Calculated properties

## 2H-silicon carbide, wurtzite-type initial configuration
PET-MAD-S 1.6 (machine-learned potential) results
relative energy E_rel (reference: P63mc structure): 9.76 meV/atom